- CpH adsorbed on bare Ir(111), molecular adsorption, coverage 0.98 nm⁻²: vdW-DF2 shortest bond from adsorbate C to surface Ir 2.19 Å
- cyclo[CH2CH2CHCHCH] adsorbed on Al/Ir-terminated IrAl(110): rev-vdW-DF2 shortest bond from adsorbate C to surface Ir 2.19 Å, longest C-C bond length within the adsorbate 1.55 Å